GGA-PBEsol run on C6 Hf2 Nb7 (P1, triclinic) finished: cell volume per atom = 13.0 Å3/atom
HSE run on Cl2 I2 K2 Mg1 (I4/mmm, tetragonal), pressure: 1.5 GPa finished: cell volume per atom = 30.4 Å3/atom